Simulation summary

Compound & Space group & Theory & Volume per atom [A^3/atom] \\
\hline
RbZnCrCl6 & P312 & r²SCAN+U+rVV10 & 27 \\
tetragonal BiGaPd$_5$ & P4/mmm, #123 & r2SCAN meta-GGA & 17 \\
monoclinic Rb$_2$Se$_4$Te & C2/m, #12 & r²SCAN+rVV10 & 32 \\
tetragonal MnRhZr$_2$ & P4/mmm, #123 & r2SCAN meta-GGA & 18 \\
Ba2PtZn7 & P-4m2 & r2SCAN meta-GGA & 22 \\
SrAg4P2 & R-3m & r2SCAN meta-GGA & 20 \\
Sc3FeC3 & Cmcm & r2SCAN meta-GGA & 13 \\
orthorhombic Ba$_2$Br$_2$FTe & Ibam, #72 & r²SCAN+rVV10 & 33 \\
tetragonal CGaSc$_2$Zr & P4/mmm, #123 & r2SCAN meta-GGA & 18 \\
triclinic C$_{30}$H$_{20}$Cd$_3$N$_{14}$S$_{12}$ & P$\bar{1}$, #2 & r²SCAN+rVV10 & 14 \\
monoclinic CuO$_{10}$P$_2$Ti$_2$ & P2$_1$/c, #14 & r²SCAN+U & 11 \\
monoclinic Hf$_2$Ni$_2$Pd$_2$Sb$_4$Zr & Pm, #6 & r2SCAN meta-GGA & 20 \\
cubic GaMgNiSc & F$\bar{4}$3m, #216 & r2SCAN meta-GGA & 16 \\
hexagonal CuGaMg$_3$PtY$_3$ & P$\bar{6}$, #174 & r2SCAN meta-GGA & 22 \\
triclinic Gd$_4$O$_{12}$Zr$_3$ & P$\bar{1}$, #2 & r2SCAN meta-GGA & 14 \\
C12H17N3O2S & P-1 & r²SCAN+rVV10 & 9 \\